clean β-Si3N4(10-10) surface, Cl atom (bonded to B, and to Si of the surface; one of 2 alike) of intact adsorbed BCl3, coverage 0.76 per nm² by HSE06 ΔSCF on r²SCAN+rVV10 geometries (remark: its lab check passed, but had no case like this; at best metastable, as a reacted form is lower; a bond of the surface opens) => binding energy Eb of the chlorine 2p3/2 level with respect to the vacuum level of the surface without adsorbates (calibrated to one measured line) 207.09 eV
fluorinated w-ZnO(10-10), 11.9 F nm⁻², Cl atom (in Cl3Ti; bonded to Ti, and to 2 Zn of the surface) of reacted TiCl4 (split into Cl3Ti (on F, O and Zn) and Cl (on Zn)), coverage 0.75 per nm² by PBEsol ΔSCF on r²SCAN+rVV10 geometries (remark: its lab check passed, but had no case like this; the surface is metastable, as it has a lower form; other products may be lower) => binding energy Eb of the chlorine 2p3/2 level with respect to the vacuum level of the surface without adsorbates (calibrated to one measured line) 205.88 eV
clean Ir(111), Cl atom (bonded to Si, and to Ir of the surface) of intact adsorbed SiMe2Cl2, coverage 0.98 per nm² by PBEsol ΔSCF on r²SCAN+rVV10 geometries (remark: its lab check passed, but had no case like this; at best metastable, as a reacted form is lower) => Cl 2p3/2 binding energy (referenced to the Fermi level, calibrated to one measured line) 199.26 eV
clean Pd(111), Cl atom (in Cl4W; bonded to W, and to Pd of the surface; one of 3 alike) of the adsorbed product of the step WCl5 → WCl4* + Cl*, coverage 0.95 per nm² by r²SCAN ΔSCF on r²SCAN+rVV10 geometries (remark: its lab check passed, but had no case like this; the product may have lower forms) => Cl 2p3/2 binding energy (referenced to the Fermi level, calibrated to one measured line) 198.16 eV
(OH + H)/Si(100)-(2×1) (one pair per dimer, all OH on one side of the row), Cl atom (bonded to Si of the surface) of reacted SnCl4 (split into Cl3Sn (on Si) and Cl (on Si)), coverage 0.85 per nm² by r²SCAN ΔSCF on r²SCAN+rVV10 geometries (remark: its lab check passed, but had no case like this; the surface is metastable, as it has a lower form; other products may be lower) => binding energy Eb of the chlorine 2p3/2 level with respect to the vacuum level of the surface without adsorbates (calibrated to one measured line) 203.72 eV
pristine GaN (10-10) facet, Cl atom (bonded to Si; Cl-Si 2.09 Å; one of 2 alike) of intact adsorbed Si2Cl6, coverage 1.01 per nm² by HSE06 ΔSCF on r²SCAN+rVV10 geometries (remark: its lab check passed, but had no case like this; partly dissociated, with a bond stretched by over 18%; at best metastable, as a reacted form is lower) => binding energy Eb of the chlorine 2p3/2 level with respect to the vacuum level of the surface without adsorbates (calibrated to one measured line) 204.56 eV
clean (0001)-oriented α-Al2O3 surface, Cl atom (in BCl2; bonded to B) of the adsorbed product of the step BCl3 → BCl2* + Cl*, coverage 0.73 per nm² by HSE06 ΔSCF on r²SCAN+rVV10 geometries (remark: its lab check passed, but had no case like this; the product may have lower forms) => binding energy Eb of the chlorine 2p3/2 level with respect to the vacuum level of the surface without adsorbates (calibrated to one measured line) 206.79 eV
hydroxylated (-111) face of monoclinic-phase HfO2 bearing 2.3 terminal and 2.3 bridging OH groups per square nanometer, Cl atom (bonded to Al, and to Hf of the surface; accepting an H bond from O) of intact adsorbed AlMeCl2, coverage 0.76 per nm² by r²SCAN ΔSCF on r²SCAN+rVV10 geometries (remark: its lab check passed, but had no case like this; a bond of the surface opens) => binding energy Eb of the chlorine 2p3/2 level with respect to the vacuum level of the surface without adsorbates (calibrated to one measured line) 204.18 eV
clean h-La2O3(0001) surface, Cl atom (bonded to Mo, and to La of the surface) of intact adsorbed MoO2Cl2, coverage 0.83 per nm² by PBEsol ΔSCF on r²SCAN+rVV10 geometries (remark: its lab check passed, but had no case like this; a little less sure, as it converged slowly) => binding energy Eb of the chlorine 2p3/2 level with respect to the vacuum level of the surface without adsorbates (calibrated to one measured line) 203.22 eV
hydroxylated α-cristobalite SiO2(101) (single silanols, 4.9 OH/nm²), Cl atom (in CH3Cl3W; bonded to W; accepting an H bond from O; one of 3 alike) of the adsorbed product of the step O-WCl4* + AlMe3 → O-WMeCl3* + AlMe2Cl (earlier: WCl5 binds at O-H and loses Cl as HCl), coverage 0.61 per nm² by PBEsol ΔSCF on r²SCAN+rVV10 geometries (remark: its lab check passed, but had no case like this; the product may have lower forms) => binding energy Eb of the chlorine 2p3/2 level with respect to the vacuum level of the surface without adsorbates (calibrated to one measured line) 204.46 eV
bare Rh(111), Cl atom (bonded to Ga, and to Rh of the surface; one of 2 alike) of intact adsorbed GaCl3, coverage 1.01 per nm² by r²SCAN ΔSCF on r²SCAN+rVV10 geometries (remark: its lab check passed, but had no case like this; at best metastable, as a reacted form is lower) => Cl 2p3/2 binding energy (referenced to the Fermi level, calibrated to one measured line) 198.07 eV
clean CoSi2(111) surface with Si–Co–Si trilayer termination, Cl atom (bonded to Al, and to Si of the surface; one of 2 alike) of intact adsorbed AlMeCl2, coverage 0.91 per nm² by RPBE ΔSCF on r²SCAN+rVV10 geometries (remark: its lab check passed, but had no case like this; at best metastable, as a reacted form is lower) => Cl 2p3/2 binding energy (referenced to the Fermi level, calibrated to one measured line) 199.03 eV
clean Ge(100)-p(2×2) with buckled dimers, Cl atom (bonded to Si; Cl-Si 2.23 Å) of intact adsorbed Si2Cl6, coverage 0.78 per nm² by HSE06 ΔSCF on r²SCAN+rVV10 geometries (remark: its lab check passed, but had no case like this; at best metastable, as a reacted form is lower) => binding energy Eb of the chlorine 2p3/2 level with respect to the vacuum level of the surface without adsorbates (calibrated to one measured line) 202.80 eV
clean β-Ga2O3(010) surface, Cl atom (in AlCl2; bonded to Al) of reacted AlCl3 (split into AlCl2 (on Ga and O) and Cl (on Ga)), coverage 0.73 per nm² by r²SCAN ΔSCF on r²SCAN+rVV10 geometries (remark: its lab check passed, but had no case like this; the surface is metastable, as it has a lower form; other products may be lower) => binding energy Eb of the chlorine 2p3/2 level with respect to the vacuum level of the surface without adsorbates (calibrated to one measured line) 204.98 eV
pristine NiSi(010) in the Pnma setting with b as the smallest lattice parameter, Cl atom (in Cl4W; bonded to W, and to Ni of the surface; Cl-W 2.35 Å, Cl-surface Ni 2.43 Å) of reacted WCl5 (split into Cl4W (on Ni and Si) and Cl (on Si)), coverage 0.89 per nm² by r²SCAN ΔSCF on r²SCAN+rVV10 geometries (remark: its lab check passed, but had no case like this; the thin slab distorts; the surface is metastable, as it has a lower form; other products may be lower) => Cl 2p3/2 binding energy (referenced to the Fermi level, calibrated to one measured line) 198.55 eV
W(110) with one threefold-site O atom per two top-layer W atoms (2×1 periodicity), Cl atom (in ClMoO2; bonded to Mo) of reacted MoO2Cl2 (split into ClMoO2 (on W) and Cl (on W)), coverage 0.88 per nm² by PBEsol ΔSCF on r²SCAN+rVV10 geometries (remark: its lab check passed, but had no case like this; other products may be lower) => Cl 2p3/2 binding energy (referenced to the Fermi level, calibrated to one measured line) 198.46 eV